Simulation summary

We ran r²SCAN on La2Mg3Ag (Pmm2) and found that its electrons per atom (filled shells, La 5d) is 2.9, its band centre from the Fermi level (filled shells, La 5d) is -1.35 eV, its electrons per atom (filled shells, La 4f) is 0.1, its band centre from the Fermi level (filled shells, La 4f) is -0.79 eV, its electrons per atom (filled shells, Ag 4d) is 9.8 and its band centre from the Fermi level (filled shells, Ag 4d) is -4.83 eV.

When Rb3LiCe2Se6 (C2/m) is calculated with r2SCAN+rVV10 shifted to the HSE06 gap, the refractive index at long wavelengths is 2.39, the electronic permittivity is 5.71, the refractive index at 589 nm is 3.00, the birefringence at long wavelengths is 0.224, the birefringence at 589 nm is 0.685 and the onset of direct absorption at 1 per μm is 2.17 eV.

We ran r²SCAN on FeNi6Pt (P4/mmm) and found that its computed band gap with spin-orbit coupling is 0.00 eV.

We ran r²SCAN on YZrMn4Ge4 (P4/mmm) and found that its interband ε2 (3 eV) is 15 and its interband ε2 (5 eV) is 9.6.